First-principles data

When a Cl substitutional on O (Cl$_\text{O}$) in MgCd$_{3}$O$_{4}$ (P-43m) is calculated with r2SCAN with HSE06 band edges, the donor level (+1/0) above E$_{v}$ is 1.80 eV and the donor level (+1/0) below E$_{c}$ is 0.03 eV.

When the (001) surface of BaW2TeO9 (P21) (ending in O over Te, from the bulk band edges) is calculated with HSE06, the electron affinity χ is 4.11 eV.

We ran r2SCAN+rVV10 with HSE06 band edges on Br on Se's site in Ga2SbSe4 (P4/nnc) and found that its FWHM at room temperature of the luminescence from hole capture by a centre of charge -3 is 0.24 eV.

When NiV2F12 (P-1) is calculated with HSE06, the calculated band gap energy E$_{g}$ of the free-standing monolayer is 3.35 eV.

When a Ti substitutional on In (Ti$_\text{In}$) in cubic indium arsenide (F-43m) is calculated with r2SCAN+rVV10 with HSE06 band edges, the donor level (+1/0) above E$_{v}$ is 0.42 eV and the donor level (+1/0) below E$_{c}$ is 0.00 eV.

When the (11-20) NaSm$_{3}$SiS$_{7}$ surface (P6$_{3}$) (outermost layer half a plane of Na$_{2}$Si$_{2}$S$_{2}$, subsurface 2 S, from the bulk band edges) is calculated with HSE06 (remark: 4f levels left out), the VBM depth below vacuum is 6.22 eV.

When the (103) surface of Ba4Bi2O (I4mm) (ending in Bi over 2 Ba, from the bulk band edges) is calculated with r2SCAN+rVV10, the VBM depth below vacuum is 4.14 eV.

We ran r2SCAN+rVV10 with HSE06 band edges on a vacant Ga site (Va$_\text{Ga}$) in BaGa$_{2}$Se$_{4}$ (Cccm) and found that its 0–0 transition energy for electron capture starting from charge state 0 is 1.63 eV, its Franck–Condon shift for electron capture at charge 0 is 0.38 eV, its luminescence band maximum for radiative capture of an electron by the defect with charge 0 is 1.26 eV and its emission FWHM at room temperature for electron capture in charge state 0 is 0.33 eV.